Simulation summary

When RhNiCoPdO6 (R3) is calculated with HSE06, the magnetic moment per atom is 0.20 μB/atom.

We ran HSE06 on V2Co4Si3Ge (Amm2) (remark: doubtful: the cells may be in different spin or electronic states, so their differences needn't come from the stated change) and found that its magnetic moment per atom is 0.61 μB/atom.

We ran r2SCAN on the (11-20) Ni3PtFe4 surface (R3m) (5.1 Å film) (remark: doubtful: the cells may differ in a second way, such as a distortion that only some of them made, so their differences needn't come from the stated change) and found that its magnetic moment per atom is 1.85 μB/atom.

When the (0001) surface of MgCoO3 (R-3) (13.5 Å film) is calculated with r2SCAN+rVV10, the magnetic moment per atom is 0.20 μB/atom.

When the (11-20) surface of BaGdO2 (R-3m) (5.3 Å film) is calculated with HSE06, the magnetic moment per atom is 1.97 μB/atom.

When a (110)-oriented slab of GaNi3Mn (about 8 Å thick (on the ordered crystal's own axes), with Au for the outermost Ni) is calculated with HSE06, the magnetic moment per atom is 1.10 μB/atom.

We ran r2SCAN on AgTbTe2 (P-421m) (remark: not the ground state) and found that its magnetic moment per atom is 1.50 μB/atom.

When the (110) PdPt2Co surface (P4/mmm) (7.6 Å film) is calculated with HSE06 (remark: doubtful: the run may have ended in a false, metastable or unconverged electronic or spin state), the magnetic moment per atom is 0.75 μB/atom.

When the (111) surface of RhNi3 (Pm-3m) (8.2 Å film) is calculated with HSE06, the magnetic moment per atom is 0.99 μB/atom.

We ran PBEsol on EuRhAl4Ge2 (P4/mmm) and found that its magnetic moment per atom is 0.86 μB/atom.

When the (100) FeSnMgF6 surface (C2) (5.3 Å film) is calculated with PBEsol, the magnetic moment per atom is 0.44 μB/atom.

We ran r2SCAN on a (001) film of Fe3Co4 (about 10 Å thick ({100} on the underlying cubic axes), with Mn for the outermost Co) and found that its magnetic moment per atom is 2.89 μB/atom.

When Ni8Co3Fe (P-31m) is calculated with GAM, the magnetic moment per atom is 1.14 μB/atom.

When the (110) Ru4VHf5 surface (P4/mmm) (9.1 Å film) is calculated with HSE06, the magnetic moment per atom is 0.19 μB/atom.

We ran PBEsol on the (110) AlAu3Mn2 surface (P4mm) (4.8 Å film) and found that its magnetic moment per atom is 1.40 μB/atom.

When the (110) surface of Nb5CrMn4 (P4/mmm) (8.6 Å film) is calculated with r2SCAN, the magnetic moment per atom is 0.54 μB/atom.

We ran r2SCAN on Co12Mn2MoV (Imm2) (remark: doubtful: two programs disagree under PBEsol) and found that its magnetic moment per atom is 1.32 μB/atom.

We ran r2SCAN+rVV10 on Sn2VMnSe8 (P-1) (remark: not the ground state) and found that its magnetic moment per atom is 0.35 μB/atom.

When a (111)-oriented slab of Pt3Co (about 11 Å thick, with Zn for the outermost Co) is calculated with HSE06, the magnetic moment per atom is 0.55 μB/atom.

When the (110) Co3Si surface (Cmcm) (14.2 Å film) is calculated with HSE06 (remark: doubtful: the cells may be in different spin or electronic states, so their differences needn't come from the stated change), the magnetic moment per atom is 1.15 μB/atom.

When CrCuBaTeS2 (P21/m) is calculated with HSE06, the magnetic moment per atom is 0.50 μB/atom.

We ran PBEsol on CoCaTeO5 (C2/c) and found that its magnetic moment per atom is 0.38 μB/atom.

We ran PBEsol on Ni5PtPd2 (Cmmm) and found that its magnetic moment per atom is 0.54 μB/atom.

When the (11-20) CrCsSe2 surface (R-3m) (3.9 Å film) is calculated with r2SCAN+rVV10, the magnetic moment per atom is 0.75 μB/atom.